β-Si₃N₄(0001) functionalized with NH₂ at 6.0/nm² and NH at 6.0/nm², band of the antisymmetric Si-N stretch of N bonded to Hf and two Si (one mode per cell) at the reacting site before the step N-HfCl2(NH2)* + NH3 → N-HfCl(NH2)2* + HCl (earlier: HfCl4 binds at N-H and loses Cl as HCl, then NH3 replaces the grafted group's Cl with NH2, releasing HCl), 1.5 nm² surface cell by r2SCAN+rVV10 => mean length of the stretching bonds 1.697 Å, Cartesian force constant between the bond's two atoms (along the bond) 20.2 eV/Å², share of the named motion in the band 69 %
bare θ-TaN(0001), ending in Ta, ordered monolayer of the thiol C12H26S (R-SH → RS* + ½ H2, R = dodecyl), 4.48 molecules per nm², 1 per cell by BEEF-vdW on rev-vdW-DF2 geometries (remark: this kind of calculation missed its lab check; such changes were mostly too negative) => change in work function on coating -1.88 eV
a-In–Ga–Zn–O with cation ratio In:Ga:Zn = 2:1:2, H atom (neighbours Zn at 1.62 Å (which has 3 O), In at 2.04 Å (5 O), In at 2.29 Å (3 O); nearest O at 2.62 and 2.84 Å) at an O vacancy holding one H (charge -1; as H on metal; the missing O was bonded to 3 In and 1 Zn; nearest metals In at 1.8 Å, In at 2.2 Å, Zn at 2.2 Å, In at 2.3 Å and Zn at 3.7 Å) by r²SCAN (remark: such values missed their lab check, which had only other elements; a learned potential made the glass; it may ionize in a larger cell; metals trap two of the electrons, and in HSE06 such forms are almost never as stable as charge +1) => quadrupole coupling C_Q of ²H 0.047 MHz, field-gradient asymmetry η 0.75
HfZrO₄ (Pc, #7), W–Sr defect pair (W_Hf–Sr_Hf), polar orthorhombic phase, Hf and Zr in alternate (001) planes, charge -2, spin 1, about C1 symmetry, nucleus: O with 1 Zr at 1.97 Å, 1 W at 2.00 Å and 1 Sr at 2.26 Å, 2.0 Å from the atom with the most spin by r2SCAN on HSE06 geometries (remark: in a test radical the isotropic part was over 25% off the all-electron value) => isotropic ¹⁷O hyperfine coupling a -4.31 MHz, axial ¹⁷O hyperfine coupling b (A∥ = a + 2b) -2.66 MHz
ZnEt2 adsorbed on bare monoclinic WO3(001), undissociated, 0.92 molecules/nm² by HSE06-D3//r2SCAN+rVV10 (remark: not checked against measurements; the gap nearly closes, so it's sensitive to the cell and method; at best metastable, as a reacted form is lower in r2SCAN+rVV10) => adsorption energy (negative if bound) -1.06 eV
a-In–Ga–Zn–O with cation ratio In:Ga:Zn = 2:1:3, O atom (neighbours Ga at 1.92 Å (which has 4 O), In at 2.19 Å (6 O), In at 2.21 Å (5 O), In at 2.43 Å (6 O); 2.69 Å from the defect) at an O vacancy (charge +2; the missing O was bonded to 3 In and 1 Zn; nearest metals In at 2.2 Å, Zn at 2.4 Å, In at 2.4 Å, In at 2.5 Å and Zn at 2.8 Å), 1 eV line broadening, absolute energy scale set by the measured peak of ZnO by r2SCAN with a full core hole (remark: not checked against measurements; a learned potential made the glass) => peak cross-section of the O K-edge absorption (1st of 2 peaks) 1.38 Mb, peak cross-section of the O K-edge absorption (2nd of 2 peaks) 0.72 Mb
oxygen vacancy with added fluorine near the interface between HfO₂ and (001) silicon, in amorphous HfO₂, 1.1 Å from interface 1, where the upper (001) face of Si meets HfO₂ by r²SCAN (remark: one site in one model; not checked against measurements) => binding energy (positive if bound) relative to interstitial F 6.0 Å into the amorphous HfO2 (Fermi level at the VBM of Si) 1.92 eV, binding energy (positive if bound) relative to interstitial F 6.0 Å into the amorphous HfO2 (Fermi level at mid-gap of Si) 1.16 eV
C-substituted InSb (F-43m, 3.12% C occupancy on the Sb site, 4.5×10²⁰ cm⁻³), ordered neutral dopants, r2SCAN+rVV10 lattice parameters of the pristine host, spin-orbit coupling neglected by LAK on r2SCAN geometries (remark: not checked against measurements) => Fermi level below the valence band edge 0.178 eV, Fermi level below the conduction band edge 0.281 eV